DFT results

With r2SCAN, we obtain for cubic Cu$_2$Ti$_3$O [P4$_1$32, #213] a calculated density of 6.32 g/cc, an energy above the lowest-energy combination of other phases of 38 meV/atom, an atomisation energy per atom of 5.14 eV per atom and a DOS(E$_F$) of 0.67 per eV per atom. With r²SCAN+U, we obtain for triclinic Fe$_{21}$O$_{23}$ [P1, #1] a calculated density of 5.56 g/cc and an energy above the lowest-energy combination of other phases of 42 meV/atom.